Calculated properties

| Crystal | Space group | Case | Theory | Remark | Result |
|---|---|---|---|---|---|
| ferroelectric o-phase (Pca21) HfO2 (001) layer between two grounded Zr (0001) contacts | - | 8 cation planes thick, hcp Zr strained to fit the film, abrupt single-domain model, polarization counted from cubic fluorite, planes counted from the interface that the polarization points away from | r²SCAN+rVV10 | not checked against measurements; the electrode is strained by up to 7.1%; an electrode reconstructed | layer-projected DOS at the Fermi energy, cation layer 1 0.15 per eV per cation; layer-projected DOS at the Fermi energy, cation layer 2 0.0090 per eV per cation; layer-projected DOS at the Fermi energy, cation layer 3 0.00085 per eV per cation; layer-projected DOS at the Fermi energy, cation layer 4 0.00010 per eV per cation; layer-projected DOS at the Fermi energy, cation layer 5 0.00015 per eV per cation; layer-projected DOS at the Fermi energy, cation layer 6 0.0017 per eV per cation |
| uncovered (111) face of platinum | - | C atom (in C12H9Co2O6; bonded to C and 2 Co, and to Pt of the surface) of reacted dicobalt hexacarbonyl tert-butylacetylene (split into C12H9Co2O6 (on Pt) and H (on Pt)), θ = 0.94 nm⁻² | r²SCAN on r²SCAN+rVV10 geometries | other products may be lower | Bader atomic charge q(C) in the electronic ground state -0.38 e; Bader charge on core-ionised C, counting the hole's positive charge -1.05 e; change in adsorbate Bader electron population from the ground state to the core-hole state (overestimates electron transfer) 1.05 |
| monoclinic HfO2 | P21/c | Ba on Hf's site next to S on O's site, charge +4, at a 3-fold site of O, C1 symmetry, atom: the defect's S, with 3 O, 3 Hf and 1 Ba as neighbours | DFT-r2SCAN | - | maximum eigenvalue of the atom's 3×3 on-site Hessian block (all other atoms frozen) 51.1 eV/Å²; second-largest eigenvalue of the single-atom Hessian (all other atoms frozen) 44.6 eV/Å²; minimum principal value of the onsite force-constant tensor Φii (all other atoms clamped) 36.8 eV/Å² |
| GaAs | - | Ta interstitial, spin-polarized, total moment 3 μB at charge state +2 and 2 μB at charge state +1 | DD-r²SCAN | - | mass-weighted atomic displacement between the relaxed +2 and +1 charge states 2.55 amu^½ Å; maximum atomic displacement between charge states +2 and +1 0.10 Å |
| amorphous In-Zn oxide (In:Zn = 1:1) | - | In atom (neighbours O at 2.07, 2.10, 2.11, 2.13 and 2.24 Å; nearest metal In at 3.07 Å), defect-free, quenched sample 6 | r²SCAN ΔSCF | not checked against measurements; a learned potential made the glass | In 3d core-level shift (CLS) from the mean In binding energy in the pristine film -0.23 eV |
| C vacancy near the Al2O3/4H-SiC(0001) interface | - | 5.9 Å into 4H-SiC from interface 2 (C face, (000-1), 4H-SiC/Al2O3), site bonded to 4 Si | DFT-HSE06 | one site in one model | net magnetic moment (spin only) in charge state +1 1 μB; closest Si–Si distance across the vacancy at charge +1 2.91 Å; maximum on-site spin moment from Hirshfeld partitioning, on Si, charge state +1 0.20 μB |
| ordered Ga0.875Al0.125As | F-43m, cubic | substitutional Mn on the Al site, alloy with ordered site occupancies | DFT-r2SCAN | - | minimum Mn–As interatomic distance in charge state 0 2.46 Å; Mn displacement from the ideal lattice site, charge state 0 0.04 Å; minimum Mn–As interatomic distance in charge state -1 2.48 Å; Mn displacement from the ideal lattice site, charge state -1 0.03 Å |
| 4H-SiC | - | substitutional Be on the Si site complexed with substitutional vanadium on the Si site, 4H polytype, charge -1, on the Si site with 4 C at 1.88 to 1.89 Å and the Si site with 4 C at 1.89 to 1.90 Å, atom: V with 4 C at 1.83 to 1.99 Å, part of the defect | r²SCAN ΔSCF | such values missed their lab check, which had only other elements | core-level shift of the V 2p binding energy, referenced to vanadium (V) substituting for Si in charge state +1 -1.02 eV; initial-state contribution to the V 2p core-level shift relative to vanadium (V, not a vacancy) substituting for Si at charge +1 -1.04 eV; screening (final-state) component of the V 2p binding-energy shift vs. vanadium (V) substituting on the Si site, charge +1 0.02 eV |